Formula	Space group	Case	Theory	Remark	Work function φ [eV]
ordered Mg$_{0.2}$Zn$_{0.8}$Zr	P4/mmm	(101)-oriented surface, 13.0 Å slab	HSE	-	3.85
Ga$_4$Cr$_2$Sc	I4/mmm	(101)-oriented surface, 3.9 Å slab	GGA-PBEsol	-	4.60
TiZn3	P63/mmc	(0001) surface, 4.3 Å film	vdW-DF-C09	doubtful	4.05
MoW$_2$Ta$_2$	R$\bar{3}$m	(10$\bar{1}$1)-oriented surface, 11.3 Å slab	r²SCAN+SOC	-	3.87
CN	Pnnm	(010) surface, 13.2 Å film	r²SCAN+D3(BJ)	doubtful	4.46
ZnIr$_3$Ru$_2$	P4/mmm	(110)-oriented surface, 11.5 Å slab	vdW-DF3-opt1	-	5.39
IrMnTi$_4$	-	(110) slab, approximately 8 Å thick, with Co on the outermost Ir sites	HISS	-	4.22
ordered PtSe$_{1.5}$Te$_{0.5}$	P2$_1$/m	two-dimensional crystal, number of layers: 2	LDA	-	5.10
CoScGe	-	(10$\bar{1}$0) slab, ≈11-Å-thick layer with the outermost Sc substituted by Y, indices in the ordered crystal's lattice basis	HSE	doubtful	3.23
Al$_3$Au$_2$NiZrSc$_2$	-	(010) slab, ~12 Å thick ({10-10} of the parent hexagonal lattice), outermost Au replaced by Ag	GGA-PBEsol	-	3.73
Co3Ni2Si5	P4/mmm	(110) surface, 5.9 Å film	GGA-PBEsol	-	4.92
Cu$_3$Ir$_2$	R$\bar{3}$m	(10$\bar{1}$1)-oriented surface, 6.9 Å slab	LDA	-	5.07
Ag$_2$Au$_5$	C2/c	(110)-oriented surface, 9.3 Å slab	GGA-PBEsol	-	5.08
SnPdAuAg	F$\bar{4}$3m	(110)-oriented surface, 18.4 Å slab	BEEF-vdW	-	4.69
LaZnAs2	P4/nmm	(100) surface, 6.1 Å film	r²SCAN	-	3.97
Nb2MoSe6	C2/m	sheet, 2 layers	rev-vdW-DF2	-	5.34